{"formula": "hexagonal NbB2", "xc": "GGA-PBEsol", "elastic Debye temperature [K]": 869.4, "experiment": "Debye temperature = 606 K (calorimetric, low-temperature heat capacity)"}
{"formula": "TiHfCAs", "sg": "P4/mmm, tetragonal", "xc": "r2SCAN meta-GGA", "elastic Debye temperature [K]": 473.6}
{"formula": "AlB2As3", "sg": "I-4m2, tetragonal", "xc": "GGA-PBEsol", "elastic Debye temperature [K]": 525.1}
{"formula": "MgZnSe2", "sg": "P3m1", "xc": "DFT-LDA", "elastic Debye temperature [K]": 251.3}
{"formula": "NbSb2", "sg": "C2/m, monoclinic", "xc": "GGA-PBEsol", "elastic Debye temperature [K]": 353.4}
{"formula": "B2 LuAu", "xc": "r2SCAN meta-GGA", "elastic Debye temperature [K]": 207.3}
{"formula": "Ga2S3", "sg": "R-3c, rhombohedral", "xc": "GGA-PBEsol", "elastic Debye temperature [K]": 343.5}
{"formula": "AuAg2Sn", "sg": "P-3m1", "xc": "GGA-PBEsol", "elastic Debye temperature [K]": 175.4}
{"formula": "B3NP2", "sg": "Imm2, orthorhombic", "xc": "PET-OMat-S (machine-learned potential)", "elastic Debye temperature [K]": 1176}
{"formula": "ordered Sn0.5Ge0.25Si0.25", "sg": "P-4m2, tetragonal", "case": "(001) in-plane biaxial strain of +3.6%", "xc": "GGA-PBEsol", "elastic Debye temperature [K]": 279.9}
{"formula": "RuCoSi2", "sg": "P4/mmm, tetragonal", "xc": "GGA-PBEsol", "elastic Debye temperature [K]": 502.1}
{"formula": "TaGeC2", "sg": "R3m", "xc": "GGA-PBEsol", "elastic Debye temperature [K]": 438.1}
{"formula": "wurtzite InP", "xc": "GGA-PBEsol", "elastic Debye temperature [K]": 292.4, "experiment": "InP (zincblende, F-43m): Debye temperature = 321 K (0 K)"}
{"formula": "Ge2STe", "sg": "R3m", "xc": "rev-vdW-DF2", "elastic Debye temperature [K]": 246.7}
{"formula": "hexagonal close-packed Mg", "xc": "GGA-PBE", "elastic Debye temperature [K]": 383.7, "experiment": "Debye temperature = 400 K (hcp)"}
{"formula": "K4Cl3F", "sg": "Pm-3m", "xc": "GGA-PBEsol", "elastic Debye temperature [K]": 251.9}